{"compound": "monoclinic HfO2", "space_group": "P2_1/c", "system": "W_i center, charge-state-specific ground-state geometry", "method": "HSE06", "remark": "the supercell may bias an open shell's anisotropy; not checked against measurements", "defect level E(+2/+1) − Ev, hydrostatic strain with ΔV/V₀ = -1.5% [eV]": 3.936, "defect level E(+2/+1) − Ev, hydrostatic strain with ΔV/V₀ = +1.5% [eV]": 3.843, "Fermi level above EV at which the stable charge state changes between +2 and +1, with -2% biaxial strain in the (001) plane [eV]": 3.771, "Fermi level above EV at which the stable charge state changes between +2 and +1, with +2% biaxial strain in the (001) plane [eV]": 4.002, "(+2/+1) charge transition level above the VBM at -1% strain under uniaxial stress along [100] [eV]": 3.930, "(+2/+1) charge transition level above the VBM at +1% strain under uniaxial stress along [100] [eV]": 3.821}
{"compound": "zinc-blende GaAs", "space_group": "F-43m", "system": "interstitial Ir, in its lowest form at each charge", "method": "HSE06", "defect level E(0/-1) − Ev, hydrostatic strain with ΔV/V₀ = -1.5% [eV]": 1.041, "defect level E(0/-1) − Ev, hydrostatic strain with ΔV/V₀ = +1.5% [eV]": 1.054, "(0/-1) transition level above the valence band maximum under -2% biaxial (001) in-plane strain, for the lowest-energy orientation [eV]": 0.983, "(0/-1) transition level above the valence band maximum under +2% biaxial (001) in-plane strain, for the lowest-energy orientation [eV]": 0.924, "thermodynamic transition level (0/-1) relative to the valence band maximum, uniaxial stress along [110] giving -1% strain, energetically preferred orientation [eV]": 1.002, "thermodynamic transition level (0/-1) relative to the valence band maximum, uniaxial stress along [110] giving +1% strain, energetically preferred orientation [eV]": 1.012}